DFT results

crystal & symmetry & method & energy of mixing from Zn2GaAl3O8 and Mg2GaAl3O8 in the R-3m structure [meV/atom] \\
\hline
MgZnGaAl3O8 & R3m & PBEsol & -1.680 \\